Calculated properties

| Crystal | Symmetry | Case | Theory | Result | observed |
|---|---|---|---|---|---|
| delta-WN | - | +3% uniaxial deformation along [0001] | DFT (LDA) | average DOS within approximately ±0.2 eV of the Fermi level 0.511 states/eV per atom; average electron speed at the Fermi level 7.260 10⁵ m/s; E_strained − E_unstrained 14.10 meV/atom; applied uniaxial stress (σ > 0 for tension) 16.54 GPa | - |
| Ru2CoNiAl4 | P4mm | on the lattice of Ru2PtNiAl4 | DFT-PBEsol | average DOS within approximately ±0.2 eV of the Fermi level 0.623 states/eV per atom; shear modulus (VRH average) 91.29 GPa; Hill-averaged Young's modulus 228.7 GPa; stiffness matrix element C11 234.1 GPa; stiffness matrix element C12 115.4 GPa; stiffness matrix element C13 100.6 GPa | - |
| wurtzite BeO | No. 186 | -2.4% uniaxial deformation along [11̄00] | DFT-HSE06 | calculated band gap 9.69 eV | unstrained BeO (P63mc): band gap = 10.5 eV (300 K, average over anisotropy) |
| cesium vanadium bromide (CsVBr₆) | No. 216 | - | DFT-HSE06 | heat of formation -1.08 eV atom⁻¹ | - |